Simulation summary

We ran r2SCAN on interstitial H at the (112)[1-10] symmetric tilt grain boundary in θ-CuAl2 (most stable site, one solute atom per 0.83 nm²) and found that its closest H-Al separation at the solute atom is 1.68 Å and its volume of the Voronoi polyhedron around the H solute is 11.5 Å3.